low-cristobalite SiO2(101) (single-silanol coverage: 4.9 nm⁻²), band of the bend of OH bonded to Si (mixed with the Si-O stretch of OH bonded to Hf and Si; motion of the slab's own bonds; one mode per cell) at the reacting site after the step O-Hf(OMe)3* + H2S → O-Hf(OMe)2(SH)* + MeOH (earlier: Hf(OMe)4 monomer binds at O-H and loses OMe as MeOH), 1.6 nm² surface cell / r2SCAN+rVV10 (remark: not checked against measurements; the product may have lower forms; less sure, as it couples to atoms that were held) / IR intensity per cell from the dynamic dipole normal to the surface: 100 km/mol